Calculated properties

hydrogen interstitial defect in amorphous In-Ga-Zn oxide of metal composition In:Ga:Zn = 2:1:3, model 1 (162 atoms/cell); HSE06 (relaxed in HSE06) + transition-state theory with r2SCAN prefactors (remark: a learned potential made the glass; the activation energy is too high, to judge by measurements); log10 of the diffusivity's Arrhenius prefactor in cm²/s (charge +1, 100 to 400 °C): -1.4
H_i in a-In2O3, model 2 (180 atoms/cell); r2SCAN + transition-state theory (remark: a learned potential made the glass; the activation energy is too high, to judge by measurements); log10 of the diffusivity's Arrhenius prefactor in cm²/s (charge +1, 100 to 400 °C): -1.2
an O vacancy in amorphous In-Zn oxide (In:Zn = 1:1), 162-atom sample no. 5; r2SCAN + transition-state theory (remark: a learned potential made the glass; not checked against measurements; corrected for the glass's own relaxation); log10 of the diffusivity's Arrhenius prefactor in cm²/s (charge +2, 100 to 400 °C): -2.7
hydrogen interstitial defect in amorphous In-Ga-Zn oxide of metal composition In:Ga:Zn = 10:1:1, model 7 (177 atoms/cell); r2SCAN + transition-state theory (remark: a learned potential made the glass; the activation energy is too high, to judge by measurements); log10 of the diffusivity's Arrhenius prefactor in cm²/s (charge +1, 100 to 400 °C): -1.4